First-principles data

zinc-blende Ge0.5Si0.5, hafnium incorporated on the germanium sublattice by HSE → distance from the Hf atom to its nearest neighbour, Si (charge 0) 2.52 Å, displacement of the Hf atom from the lattice site (charge 0) 0.91 Å
4H-silicon carbide, hafnium incorporated on the carbon sublattice, on the 2b site with 4 Si neighbours at a mean 1.88 Å by DD-RSH-CAM → distance from the Hf atom to its nearest neighbour, Si (charge 0) 2.33 Å, displacement of the Hf atom from the lattice site (charge 0) 1.07 Å, distance from the Hf atom to its nearest neighbour, C (charge -1) 2.32 Å, displacement of the Hf atom from the lattice site (charge -1) 1.34 Å
GeSi3 (space group P-4m2), Hf on Si's site, an ordered alloy, on the 2g site with 2 Si + 2 Ge neighbours at a mean 2.38 Å by DD-RSH-CAM → distance from the Hf atom to its nearest neighbour, Si (charge +2) 2.57 Å, displacement of the Hf atom from the lattice site (charge +2) 1.70 Å, distance from the Hf atom to its nearest neighbour, Si (charge 0) 2.61 Å, displacement of the Hf atom from the lattice site (charge 0) 0.02 Å